Calculated properties

Crystal & Symmetry & Case & Theory & Remark & Defect formation enthalpy ΔH$_{f}$ [eV] \\
\hline
SrAg2Si2 & I4/mmm & neutral Ag-on-Si antisite, 25-atom cell, from the pure elements & PBEsol & - & 0.9 \\
Ba$_{2}$Cr$_{2}$O$_{8}$Sr & R3m & neutral missing Ba atom (6-fold site), 26-atom simulation cell, with respect to the elemental phases & r2SCAN & doubtful & 5.9 \\
PtAu3 & Pmm2 & neutral Au vacancy (site 1 of 3), 32-atom cell, Pt-rich & vdW-DF-C09 & doubtful: it includes the strain energy of another functional's geometry & 1.1 \\
Co$_{9}$Nb$_{2}$W & P4/mmm & neutral missing W atom, 48-atom simulation cell, with respect to the elemental phases & MACE-MPA-0 (machine-learned potential) & - & 3.0 \\
S$_{3}$Se$_{5}$Sn$_{2}$Zr$_{2}$ & P3m1 & neutral Sn antisite on the S site (site 3 of 3), 36-atom simulation cell, with respect to the elemental phases & r2SCAN & doubtful: it includes the strain energy of another functional's geometry & 4.2 \\
La3CdAlS7 & P63 & neutral Cd interstitial, 24-atom cell, from the pure elements & AM05 & doubtful: it includes the strain energy of another functional's geometry & 2.6 \\
WMoS2SeTe & P3m1 & neutral Te vacancy (site 2 of 2), 36-atom cell, from the pure elements & PET-OMAD-S (machine-learned potential) & doubtful: it includes the strain energy of another functional's geometry & 1.8 \\
Mo4Pt3Ag & Cmm2 & neutral N interstitial, 32-atom cell, from the pure elements & LDA & doubtful: it includes the strain energy of another functional's geometry & -1.1 \\
GeSi$_{9}$Sn$_{4}$ & Cm & neutral missing Si atom (site 8 of 9), 42-atom simulation cell, with respect to the elemental phases & HSE06 & doubtful: it includes the strain energy of another functional's geometry & 1.8 \\
LaO$_{6}$Sr$_{2}$Ta & P2$_{1}$/c & neutral missing O atom (site 1 of 3), 40-atom simulation cell, with respect to the elemental phases & r2SCAN & - & 6.9 \\
AgCa$_{2}$Pd$_{3}$ & R$\bar{3}$m & neutral missing Pd atom, 24-atom simulation cell, with respect to the elemental phases & HSE06 & doubtful: it includes the strain energy of another functional's geometry & 2.0 \\
Ni$_{3}$PdSe$_{6}$ & R3 & neutral missing Ni atom (site 2 of 3), 30-atom simulation cell, with respect to the elemental phases & HSE06 & doubtful: it includes the strain energy of another functional's geometry & 1.6 \\
Ba$_{2}$PdSe & R$\bar{3}$m & neutral missing Ba atom, 28-atom simulation cell, with respect to the elemental phases & SevenNet-l3i5 (machine-learned potential) & - & 2.9 \\
Cd$_{8}$STe$_{7}$ & Amm2 & neutral missing Te atom (site 1 of 4), 32-atom simulation cell, with respect to the elemental phases & PBEsol & - & 2.3 \\
Ba6S5Te & C2/m & neutral S vacancy (site 3 of 3), 36-atom cell, from the pure elements & HSE06 & doubtful: it includes the strain energy of another functional's geometry & 5.0 \\
Ga$_{3}$La$_{2}$Pt$_{4}$Y & C222 & neutral Y antisite on the La site, 30-atom simulation cell, with respect to the elemental phases & PBEsol & - & 0.1 \\